Computed values

When Ba<sub>2</sub>Br<sub>5</sub>ClInTl (space group P1) is calculated with PBEsol, the static relative permittivity is 10.4.
We ran r2SCAN on Mg2Si2P2SbAs (space group P1) and found that its theoretical density is 3.207 g/cc, its mean nearest-neighbour (NN) spacing is 2.378 Å, its unit cell dimension a is 5.907 Å, its cell parameter along the b axis is 5.982 Å, its length of lattice vector c is 6.689 Å and its mean interatomic distance between arsenic and its 4 nearest neighbouring atoms is 2.512 Å.
We ran HSE06 on Hf<sub>2</sub>NZr (space group C2) and found that its ΔH<sub>f</sub> is -1.02 eV per atom.
When WMoN (space group P4/nmm) (on the lattice of VMoN) is calculated with WC, the D(E) averaged from about 0.2 eV below to about 0.2 eV above E<sub>F</sub> is 0.468 states/eV per atom.
We ran r2SCAN on I<sub>4</sub>Na<sub>2</sub>Sr (space group C2/m) and found that its directionally averaged hole effective mass (harmonic mean) is 1.965 mₑ.
We ran r2SCAN+SOC on Al3BN2P2 (space group P3m1) and found that its ΔH<sub>f</sub> is -0.78 eV per atom.
When S<sub>4</sub>Se<sub>2</sub>Zr<sub>3</sub> (space group Cm) is calculated with PBE0, the computed electronic band gap is 2.11 eV.
We ran HSE06+D3(BJ) on As<sub>6</sub>PbSn<sub>5</sub> (space group Cm) and found that its volume per atom is 26.1 Å³/atom.